Calculated properties

MACE-MPA-0 (machine-learned potential) predicts that a (110) slab of cubic VCrFe2 in F-43m (film thickness 8.0 Å) has a γ_surf of 2.66 J/m^2.

BLYP gives a (100) slab of tetragonal SrRhCoSi2 in I-4m2 (film thickness 8.0 Å) (remark: doubtful: it includes the strain energy of another functional's geometry) a γ_surf of 1.08 J/m^2.

PBEsol predicts that a (010) slab of monoclinic Tb2Fe2CSi2 in C2/m (film thickness 7.8 Å) has a γ_surf of 2.44 J/m^2.

PBEsol gives a (10-10) slab of β-Be3N2 (film thickness 9.8 Å) a γ_surf of 1.88 J/m^2.

r2SCAN+rVV10 predicts that the (11-20) surface of RbAlPH in P63mc (9.9 Å film) (remark: doubtful: it includes the strain energy of another functional's geometry) has a γ_surf of 0.62 J/m^2.

r2SCAN predicts that a (010) slab of monoclinic Zr2TiRuN4 in P21/m (film thickness 8.0 Å) has a γ_surf of 2.44 J/m^2.

PBEsol predicts that a (101) slab of tetragonal Pt2Pd3Cu in P4/mmm (film thickness 10.7 Å) has a γ_surf of 2.02 J/m^2.

vdW-DF-C09 gives a (0001) slab of rhombohedral La2Pd6Al in R-3m (film thickness 5.8 Å) (remark: doubtful: it includes the strain energy of another functional's geometry) a γ_surf of 1.33 J/m^2.

PBEsol gives the (110) surface of Ti3WNi2 in P4/mmm (8.7 Å film) a γ_surf of 2.30 J/m^2.

PBEsol predicts that a (001) slab of orthorhombic CaCu2In in Pmma (film thickness 21.5 Å) has a γ_surf of 0.74 J/m^2.

MEAM (force field) predicts that a (11-20) slab of hexagonal MnFe2Ni in P-6m2 (film thickness 3.7 Å) has a γ_surf of 2.04 J/m^2.

r2SCAN+rVV10 gives a (001) slab of orthorhombic LuNiAl2 in Cmcm (film thickness 16.9 Å) a γ_surf of 2.17 J/m^2.

PBEsol predicts that the (11-20) surface of Ni2Ga2Al in P-3m1 (6.0 Å film) has a γ_surf of 1.63 J/m^2.

LDA predicts that a (110) slab of tetragonal Pt3Ni2Au in P4/mmm (film thickness 5.8 Å) (remark: doubtful: it includes the strain energy of another functional's geometry) has a γ_surf of 2.60 J/m^2.

r2SCAN+D3(BJ)-ATM gives a (10-10) slab of hexagonal TiCu2 in P6/mmm (film thickness 3.6 Å) a γ_surf of 2.53 J/m^2.

HSE06 predicts that a (010) slab of orthorhombic Ta2Ni2GeSi in Pmc21 (film thickness 14.1 Å) (remark: doubtful: it includes the strain energy of another functional's geometry) has a γ_surf of 2.73 J/m^2.